Computed values

Calculations on ordered Hf0.5Ti2.5N2 (space group C2/m) with r2SCAN meta-GGA yield a formation enthalpy of -1.60 eV/atom.
Calculations on LaZnO2 (space group C2/m) with r2SCAN meta-GGA yield a formation enthalpy of -2.51 eV/atom.